Calculated properties

According to r²SCAN, the (001) surface of rock-salt NbC (Fm-3m) (4.4 Å film) has an E_surf of 1.6 J/m2. Experiment gives NbC (Fm-3m) a mean surface energy of 2.35 J/m².